First-principles data

BaBi₂Ga₂O₇ in C2, No. 5 | DFT (r2SCAN) | elastic constant (C11): 105 GPa | elastic constant (C12): 49.7 GPa | elastic constant (C13): 23.8 GPa | elastic constant (C22): 76.3 GPa | elastic constant (C23): 11.2 GPa | elastic constant (C33): 49.2 GPa
FrRa₂Ni₂F₉ in R3m, No. 160 | r2SCAN+U | formation energy: -3.2 eV/atom
PdTe in Fm-3m, No. 225 | DFT (r2SCAN) | formation energy: -0.3 eV/atom; vs measured: PdTe (P63/mmc): formation enthalpy -39 kJ/mol (298 K)
LaY₃Al₄ in P4/mmm, No. 123 | DFT (r2SCAN) | formation energy: -0.4 eV/atom